Computed values

We ran r2SCAN+rVV10 on the Pd (001)/ZrSiO$_4$ (101) (zircon structure) interface (remark: this method failed a lab check: a work of adhesion's change between two substrates) and found that its interfacial work of separation is 1.48 J/m2, its adhesion work (no more than twice the surface energy of the metal) is 1.48 J/m2 and its wetting angle θ is 107 °.
We ran r2SCAN+rVV10 with HSE06 band edges on F-43m NbRuSb(100) on P63cm GdInO3(10-10) (remark: 4f levels left out) and found that its valence band discontinuity ΔE$_v$ (positive if higher in NbRuSb) is 2.52 eV and its conduction band discontinuity ΔE$_c$ (positive if higher in NbRuSb) is -0.03 eV.
When LaInO3/CaZrO3 on LaInO3(001) is calculated with a dielectric-dependent hybrid + SOC (remark: this method failed a lab check: barrier for electrons), the conduction band discontinuity ΔE$_c$ (positive if higher in CaZrO$_3$) is 0.604 eV.
We ran r2SCAN+rVV10 on the Th$_2$N$_2$Te (103)/CdZnTe$_2$ (112) [zincblende (110)] interface and found that its interfacial work of separation is 0.75 J/m2, its shortest film–substrate distance is 1.97 Å and its interfacial dipole shift is -1.14 eV.